gas-phase reaction AlH2Me → AlH + CH4 by transition-state theory on CCSD(T)//PBE0-D3(BJ) (remark: not checked against measurements) -> log10 k∞ (s⁻¹) at 200 °C -20.5, log10 k∞ (s⁻¹) at 300 °C -14.5, log10 k∞ (s⁻¹) at 400 °C -10.3
the gas-phase reaction ZrCl3(OiPr) → ZrHCl3 + Me2CO by transition-state theory on ωB97M(2)//PBE0-D3(BJ) (remark: not checked against measurements; the saddle lies below the separated products; a structure keeps a stray imaginary mode) -> log10 k∞ (s⁻¹) at 400 °C -1.8